First-principles data

BaRhIrGa2 (I-4m2) by r2SCAN → unscreened Drude plasma energy 2.46 eV, smallest principal Drude plasma energy ħω_p 2.27 eV, energy of the lowest plasmon mode 11.99 eV, −ε$_{1}$/ε$_{2}$ at 633 nm 0.11, fraction of incident sunlight absorbed by an opaque specimen 44 %, daylight transmission at 10 nm thickness 29 %
hexagonal Nb$_{4}$InC$_{2}$S (P$\bar{6}$m2) by r2SCAN → ε′(633 nm) -1.5, imaginary part of the dielectric function at 633 nm 17
cubic TiCo$_{4}$Al (F$\bar{4}$3m) by r2SCAN → plasma energy ħω_p 3.36 eV, square root of the mean-square Fermi velocity 2.27 ×10⁵ m/s, ρλ 10.6 ×10⁻¹⁶ Ω m², charge-current spin polarization P$_{j}$ -5 %
monoclinic Y$_{2}$Ru$_{2}$Si$_{2}$B (C2/m) by r2SCAN (remark: metallic, and in good metals electrons carry most of the heat) → Pugh's ductility index (B/G) 1.79, longitudinal elastic wave velocity (v$_{l}$) 6.03 km/s, transverse sound velocity 3.41 km/s, Debye-averaged speed of sound 3.80 km/s, T$_{D}$ 438 K, minimum lattice contribution to the thermal conductivity 1.1 W/(m·K)
triclinic MnV(PO$_{4}$)$_{2}$(OH)$_{2}$ (P$\bar{1}$) by r²SCAN+U shifted to the HSE06 gap → RI (long-wavelength limit) 2.01, ε$_{∞}$ 4.06, index of refraction at 589 nm 2.11, Δn (long-wavelength limit) 0.125, birefringence Δn at 589 nm 0.162, Abbe number V$_{d}$ 12
monoclinic NaPb$_{2}$BiSe$_{4}$ (P2/m) by r²SCAN+rVV10 shifted to the HSE06 gap → RI (long-wavelength limit) 4.13, ε$_{∞}$ 17.0, index of refraction at 589 nm 5.48, Δn (long-wavelength limit) 0.227, birefringence Δn at 589 nm 1.343, photon energy hν at the 1 per micron onset of direct absorption 0.96 eV
hexagonal Sr$_{2}$LaCu$_{6}$ (P6/mmm) by r2SCAN → V$_{zz}$ at the Sr nucleus -1.38 ×10²¹ V/m², asymmetry parameter of the electric field gradient at Sr 0.00, absolute value of eQV_zz/h at the strontium nucleus 10.1 MHz, highest Sr NQR frequency 1.69 MHz, V$_{zz}$ at the La nucleus -8.23 ×10²¹ V/m², asymmetry parameter of the electric field gradient at La 0.00
orthorhombic Cl2 Cs6 Pt1 (Pnnm) by r²SCAN+rVV10 → Cs–Pt nearest-neighbor distance 3.33 Å, Cs–Cl nearest-neighbor distance 3.47 Å
MgZn (Pnma) by r2SCAN → V/N 17.7 Å^3/atom
cubic IrInSn (F$\bar{4}$3m) by r2SCAN → DOS at E$_{F}$ 0.50 per eV per atom
orthorhombic KSrVO$_{4}$ (P2$_{1}$2$_{1}$2$_{1}$) by r2SCAN → energy separation between the two highest valence bands 0.00 eV
triclinic C$_{13}$H$_{16}$ClN$_{3}$O$_{2}$S (P$\bar{1}$) by r²SCAN with spin–orbit coupling → valence-band spin splitting 0.00 meV, linear-in-k valence-band spin-splitting parameter 0.00 eV Å, SOC-induced conduction-band spin splitting 0.00 meV, spin-splitting coefficient α$_{CB}$ 0.00 eV Å
CrTiSbO6 (P42nm) by r²SCAN+U → Cr 3d electron count per atom (filled states) 4.0, centroid of the occupied Cr 3d PDOS (E$_{VBM}$ = 0) -2.13 eV, Ti 3d electron count per atom (filled states) 1.8, centroid of the occupied Ti 3d PDOS (E$_{VBM}$ = 0) -4.05 eV, Sb 5s electron count per atom (filled states) 0.7, centroid of the occupied Sb 5s PDOS (E$_{VBM}$ = 0) -8.78 eV
monoclinic Ba$_{3}$Sr$_{2}$CaTe$_{6}$ (C2/m) by r²SCAN+rVV10 → first-order pressure coefficient of the electronic gap -66.8 meV/GPa, calculated dE_g/d ln V 2.34 eV, calculated direct-gap volume deformation potential a$_{V}$ 2.14 eV, modulus of hydrostatic compression 35.0 GPa
VSbF2 (C2/m) by r²SCAN+U+rVV10 → ⟨q$_{Bader}$⟩(V) 1.61 e, ⟨q$_{Bader}$⟩(Sb) 0.03 e, ⟨q$_{Bader}$⟩(F) -0.82 e
orthorhombic Sr$_{3}$Mg$_{4}$Pt$_{4}$ (Immm) by r2SCAN → density of states at the Fermi level with spin-orbit coupling 0.32 per eV per atom
Sc5HfIn6 (Immm) by r2SCAN → C$_{44}$ 65.0 GPa, C$_{55}$ 37.8 GPa, C$_{66}$ 64.7 GPa
monoclinic BaSn$_{2}$F$_{6}$ (C2/c) by r2SCAN → rigidity modulus 11.1 GPa, Young's modulus E 29.1 GPa, ν 0.31, crystal density 4.91 g/cc, modulus of hydrostatic compression 23.6 GPa, universal elastic anisotropy (A$_{U}$) 3.1
SrInPuCl6 (P-31c) by r²SCAN+U → In 5s electron count per atom (filled states) 2.0, centroid of the occupied In 5s PDOS (E$_{VBM}$ = 0) -2.04 eV, In 5p electron count per atom (filled states) 0.6, Pu 6d electron count per atom (filled states) 1.8, Pu 5f electron count per atom (filled states) 5.2, centroid of the occupied Pu 5f PDOS (E$_{VBM}$ = 0) -0.55 eV
Ti2TaNb (Cmcm) by r2SCAN → magnetic moment 0.52 μB per atom
monoclinic Sr$_{2}$Ag$_{2}$Ge (C2/c) by r2SCAN → unscreened Drude plasma energy 1.51 eV, smallest principal Drude plasma energy ħω_p 1.20 eV, energy of the lowest plasmon mode 10.04 eV, −ε$_{1}$/ε$_{2}$ at 633 nm 0.20, fraction of incident sunlight absorbed by an opaque specimen 44 %, daylight transmission at 10 nm thickness 29 %
Zr2AlC MAX phase (P63/mmc) by r2SCAN → orbital-resolved DOS at E$_{F}$ for Zr 4d (eV⁻¹ per Zr atom) 0.45, orbital-resolved DOS at E$_{F}$ for Al 3p (eV⁻¹ per Al atom) 0.14, orbital-resolved DOS at E$_{F}$ for C 2p (eV⁻¹ per C atom) 0.033
tetragonal Mg$_{8}$Sb (I4/mmm) by r2SCAN → density of states at the Fermi level with spin-orbit coupling 0.40 per eV per atom
tetragonal MnRh$_{6}$Ir (P4/mmm) by r2SCAN → unsigned on-site spin magnetic moment (Mn, w/ SOC) 3.80 Bohr magnetons
triclinic C$_{11}$H$_{16}$N$_{2}$O$_{3}$ (P$\bar{1}$) by r²SCAN+rVV10 → N 2p electron count per atom (filled states) 3.5, centroid of the occupied N 2p PDOS (E$_{VBM}$ = 0) -5.78 eV
Eu3AlVS7 (P63) by r2SCAN → DOS at E$_{F}$ 1.00 per eV per atom
Pd5Pt7 (C2/m) by r2SCAN → orbital-resolved DOS at E$_{F}$ for Pd 4d (eV⁻¹ per Pd atom) 1.21, orbital-resolved DOS at E$_{F}$ for Pt 5d (eV⁻¹ per Pt atom) 1.40
monoclinic K$_{3}$VO$_{2}$S$_{2}$ (P2$_{1}$/c) by r2SCAN → C$_{46}$ 2.8 GPa
hexagonal RaTcH$_{9}$ (P6$_{3}$/mmc) by r²SCAN with spin–orbit coupling → valence-band spin splitting 0.00 meV, linear-in-k valence-band spin-splitting parameter 0.00 eV Å, SOC-induced conduction-band spin splitting 0.00 meV, spin-splitting coefficient α$_{CB}$ 0.00 eV Å
monoclinic Nb$_{6}$CS$_{2}$ (P2$_{1}$/c) by r2SCAN → ε$_{2}$^inter(3 eV) 19, ε$_{2}$^inter(5 eV) 10
triclinic Li$_{2}$AgZnF$_{6}$ (P1) by r²SCAN shifted to the HSE06 gap → photon energy hν at the 1 per micron onset of direct absorption 2.96 eV, calculated onset energy in excess of the band gap E$_{g}$ 0.06 eV, photon energy hν at the 10 per micron onset of direct absorption 3.10 eV, direct-transition absorption coefficient α(589 nm) 0.00 per μm, ideal solar cell efficiency for a 0.5 μm thick absorber with direct absorption only 4.3 %
orthorhombic Hf$_{2}$ZrIr$_{2}$CuAl$_{3}$ (Amm2) by r2SCAN → DOS at E$_{F}$ 0.26 per eV per atom